{"formula": "Gd2O3", "case": "(11-20)-cut slab, approx. thickness 7 Å, Sc instead of the outermost Gd", "xc": "PBEsol", "largest local magnetic moment (spin contribution) [μB]": 6.806}
{"formula": "orthorhombic Fe5CoPt4(110) surface", "sg": "#47", "case": "4.3 Å thin film", "xc": "optB88-vdW", "density of states within about 0.2 eV of the Fermi energy [states/eV per atom]": 0.961, "degree of spin polarisation around E_F [%]": -68.65, "largest local magnetic moment (spin contribution) [μB]": 3.162}
{"formula": "orthorhombic NbCo5(100) surface", "sg": "#65", "case": "5.3 Å thin film", "xc": "PBEsol", "density of states within about 0.2 eV of the Fermi energy [states/eV per atom]": 1.524, "degree of spin polarisation around E_F [%]": -64.81, "largest local magnetic moment (spin contribution) [μB]": 1.713}
{"formula": "hexagonal TiNbCAs", "sg": "#187", "xc": "PBEsol", "remark": "without LO-TO splitting", "highest phonon wavenumber at q = 0 (without LO–TO splitting) [cm^-1]": 607}
{"formula": "CrB-type ZrSi(100) surface", "case": "11.2 Å thin film", "xc": "PBEsol", "density of states within about 0.2 eV of the Fermi energy [states/eV per atom]": 0.648}
{"formula": "rhombohedral As2SSe2", "sg": "#166", "case": "2D sheet, 2-layer stack", "xc": "HSEsol", "IP [eV]": 5.56}
{"formula": "perovskite GdTiO3(100) surface", "case": "5.6 Å thin film", "xc": "PBEsol+U+SOC", "largest local magnetic moment (spin contribution) [μB]": 6.887, "maximum absolute m_orb over all atomic sites [μB]": 0.014}
{"formula": "monoclinic Al8P5BiAs2", "sg": "#6", "xc": "vdW-DF2", "remark": "doubtful: it includes the strain energy of another functional's geometry", "formation energy referenced to the Pm phases of Al8P5As3 and Al8P5Bi3 [meV per atom]": 11.90}
{"formula": "monoclinic RuPS(100) surface", "sg": "#14", "case": "10.7 Å thin film", "xc": "HSE06", "IP [eV]": 5.57}
{"formula": "cubic Ca4Ag16Bi3Sb", "sg": "#215", "xc": "PET-MAD-S 1.6 (machine-learned potential)", "polycrystalline shear wave velocity [km s⁻¹]": 1.463, "Debye temperature Θ_D from the average sound velocity [K]": 177.4}
{"formula": "orthorhombic TaNiSi(100) surface", "sg": "#62", "case": "6.2 Å thin film", "xc": "HSE06", "remark": "doubtful: it includes the strain energy of another functional's geometry", "surface energy per unit area [J/m2]": 3.24}
{"formula": "orthorhombic Mg2HgSe2Te", "sg": "#36", "xc": "r²SCAN", "ρ [g/cm^3]": 5.042, "mean nearest-neighbor separation [Å]": 2.634, "lattice parameter along the a axis [Å]": 13.14, "b-axis length [Å]": 7.523, "lattice constant c [Å]": 7.128, "mean bond length at the Hg site for 5-fold coordination [Å]": 3.061}
{"formula": "tetragonal Ti2Ag3", "sg": "#139", "xc": "HSE06", "volume per atom [Å3/atom]": 17.4}
{"formula": "orthorhombic NiPt", "sg": "#26", "case": "Pd_Ni (next to 6 Ni and 6 Pt), 1 in every 12 substituted", "xc": "r²SCAN", "density of states within about 0.4 eV of the Fermi energy [states/eV per atom]": 0.987, "degree of spin polarisation around E_F [%]": -49.02, "total spin moment per cell [μB]": 14.62, "largest local magnetic moment (spin contribution) [μB]": 1.059}
{"formula": "orthorhombic Rb2CoNi2S4", "sg": "#69", "case": "neutral S_i, 36-atom supercell", "xc": "HSE06", "theoretical max. energy gap near E_F [eV]": 2.147, "theoretical HOMO-LUMO gap [eV]": 2.147, "total spin moment per cell [μB]": 4, "largest local magnetic moment (spin contribution) [μB]": 1.086}
{"formula": "orthorhombic LaFeSi2(100) surface", "sg": "#63", "case": "8.2 Å thin film", "xc": "optB88-vdW", "magnetic moment [μB per atom]": 0.45}
{"formula": "orthorhombic Cd5Hg3Se2Te6", "sg": "#25", "case": "Sb_Te (site 2 of 4), 1 in every 12 substituted", "xc": "PBEsol", "theoretical HOMO-LUMO gap [eV]": 0.000}
{"formula": "K2HOBr", "sg": "P21/m", "case": "(100) surface, 6.3 Å film", "xc": "PBE0@PBE", "theoretical VBM–CBM gap [eV]": 5.54}
{"formula": "tetragonal Hf8Al(001) surface", "sg": "#139", "case": "4.3 Å thin film", "xc": "r²SCAN", "density of states within about 0.2 eV of the Fermi energy [states/eV per atom]": 0.912}
{"formula": "monoclinic GaAl2Sb3(010) surface", "sg": "#9", "case": "13.0 Å thin film", "xc": "HSE06", "surface energy per unit area [J/m2]": 0.58}
{"formula": "Pb8SeSTe6", "sg": "P-1", "xc": "mBJ", "remark": "doubtful", "conduction-band effective mass [mₑ]": 0.18}
{"formula": "RuB2", "sg": "Pmmn", "case": "Si substituting for Ru, 1 in 8", "xc": "r2SCAN+SOC", "ΔE_sub [eV]": 3.07}
{"formula": "Y5PdAl4", "sg": "P4/mmm", "case": "neutral Y-on-Al antisite (8-fold site), 40-atom cell", "xc": "r²SCAN", "density of states within about 0.4 eV of the Fermi energy [states/eV per atom]": 0.593}
{"formula": "bcc Mo", "case": "Ag_Mo, 1 in every 32 substituted", "xc": "HSE06", "remark": "doubtful", "ΔE_sub [eV]": 2.07}
{"formula": "Ba2Mg2AsPO", "sg": "Cmcm", "xc": "LDA", "remark": "doubtful: it includes the strain energy of another functional's geometry", "ΔE_f [eV/atom]": -1.65}
{"formula": "CoPd4Ni3", "sg": "P3m1", "xc": "PET-OMat-S (machine-learned potential)", "polycrystalline shear modulus in the Voigt-Reuss-Hill approximation [GPa]": 56.26, "Young's modulus (Voigt–Reuss–Hill average) [GPa]": 152.6, "C11 [GPa]": 271.3, "C12 [GPa]": 152.2, "C13 [GPa]": 116.3, "C33 [GPa]": 282.7}
{"formula": "Sb2SeTe2", "sg": "P-1", "case": "neutral Te vacancy (site 1 of 3), 30-atom cell, from the pure elements", "xc": "rev-vdW-DF2", "ΔE_f [eV]": 1.29}
{"formula": "cubic Cr6SnSi", "sg": "#200", "xc": "HISS", "volume per atom [Å3/atom]": 12.3}
{"formula": "hexagonal PdPtGe(10-10) surface", "sg": "#186", "case": "3.5 Å thin film", "xc": "HSE06", "remark": "doubtful", "work function φ [eV]": 4.80}
{"formula": "LaRuGe3", "sg": "I4mm", "case": "(100) surface, 6.6 Å film", "xc": "PBEsol", "theoretical VBM–CBM gap [eV]": 0.00}
{"formula": "RuRh", "sg": "P-3m1", "case": "(10-10) surface, 9.3 Å film", "xc": "HSE06", "work function φ [eV]": 4.86}
{"formula": "tetragonal Ge3C2", "sg": "#119", "case": "neutral Vac_Ge (site 1 of 4), 50-atom supercell", "xc": "HSEsol", "density of states within about 0.4 eV of the Fermi energy [states/eV per atom]": 0.143}